Compound; Symmetry; Case; Functional; Remark; Result
acetic acid adsorbed on 4H-SiC(0001), with one OH on each top Si atom; -; coverage 1.02 per nm², intact; r²SCAN+rVV10; an idealized termination; "shortest hydrogen bond (O-H···O, from the adsorbate's H to the acceptor) 1.65 Å; largest change in O-H bond length on adsorption 0.029 Å; largest change in C-O bond length on adsorption -0.028 Å; largest change in C-H bond length on adsorption -0.002 Å"
cubic ZrN; -; Mg at the Zr position; RPBE; not checked against measurements; "relaxation volume -2.5 Å³; slope of the formation energy with tensile biaxial strain in the (001) plane 57 meV/%; slope of the formation energy with tensile strain under uniaxial stress along [100] 24 meV/%"
the CsCl-type RhAl(110) / about 10 Å of melt-quenched TiN / CsCl-type RhAl(110) junction; -; the lowest in energy of 3 small samples, listed from the bottom up, close-packed rows parallel; DFT (r2SCAN); a learned potential made the glass; "net Bader charge per area of the lower RhAl -0.6 e/nm²; net Bader charge per area of the TiN 3.6 e/nm²; net Bader charge per area of the upper RhAl -3.0 e/nm²"
hydroxylated α-cristobalite SiO2(101) (single silanols, 4.9 OH/nm²); -; "Al atom (in C2H7AlN; bonded to N and C, and to 2 O of the surface) of the adsorbed product of the step O-AlEt2* + NH3 → O-AlEt(NH2)* + C2H6 (earlier: AlEt3 monomer binds at O-H and loses Et as C2H6), at a coverage of 0.61/nm²"; r²SCAN+rVV10; the product may have lower forms; "bond length Al-N 1.85 Å; bond length Al-C 1.95 Å; shortest bond length Al-O (to the surface) 1.73 Å; longest bond length Al-O (to the surface) 1.99 Å; height above the adsorbate-free surface's top heavy atom 0.9 Å"
CCHCHCHCC* → CCHCHCHC* + C* on Ir(211); -; -; harmonic transition-state theory on RPBE//rev-vdW-DF2; -; "log10 of the forward rate constant in s⁻¹ (200 °C) 8.9; log10 of the forward rate constant in s⁻¹ (300 °C) 9.8; log10 of the forward rate constant in s⁻¹ (400 °C) 10.5; log10 of the backward rate constant in s⁻¹ (300 °C, per site at unit coverages) 8.2"
Be-doped rock-salt MgO (2 Be replacing Mg in 16 formula units); -; 1 SQS cell, (001) film, biax. strain -2%, sp. gr. P1, apc ≤ bpc; PBEsol on r²SCAN+rVV10 geometries; this method missed its lab check; "optical permittivity along a 3.14; optical permittivity along b 3.17; optical permittivity along c 3.20"
an isolated pair of neutral Mo and Rh atoms; -; lowest electronic state found, spin-unrestricted; scalar-relativistic CCSD(T); "less sure, as one determinant describes the pair poorly; unlike r2SCAN's"; net number of unpaired spins (1.8 Å apart) 1
T-phase (P42/nmc) HfO2 (001) film with 12 layers of metal ions and vacuum on both sides; -; Miller indices referred to a 3.6 × 3.6 × 5.2 Å cell, clean surface; PBEsol on r²SCAN+rVV10 geometries; not checked against measurements; "surface energy (mean of both faces) 1.45 J/m²; energy relative to the bulk monoclinic (P21/c) phase 325.9 meV per cation; energy of the crystal that it was cut from relative to the bulk monoclinic (P21/c) phase 134.8 meV per cation; magnitude of the difference between its faces' vacuum levels 0.00 eV"
the gas-phase reaction AlMe2(NHtBu) → AlMe2 + NHtBu; -; -; ωB97M(2)//PBE0-D3(BJ); not checked against measurements; bond dissociation enthalpy at 298 K 433.4 kJ/mol
isolated neutral Cr–I atom pair; -; in the lowest electronic state located; scalar-relativistic r²SCAN; -; "energy of the next electron configuration found above the lowest (1.4 Å apart) 0.86 eV; energy of the next electron configuration found above the lowest (1.5 Å apart) 0.70 eV; energy of the next electron configuration found above the lowest (1.6 Å apart) 0.82 eV"
CH2C(O)O* on Ru(10-11); -; -; rev-vdW-DF2; this method missed its lab check; formation energy (against CH4(g), H2O(g) and H2(g)) 1.33 eV
IrO2; P42/mnm; F trapped at a vacancy of Ir; DFT (r2SCAN); not checked against measurements; "log10 of the vacancies per host atom needed to trap half of the F (100 °C) -19.1; log10 of the vacancies per host atom needed to trap half of the F (400 °C) -10.8; log10 of the vacancies per host atom needed to trap half of the F (800 °C) -6.9"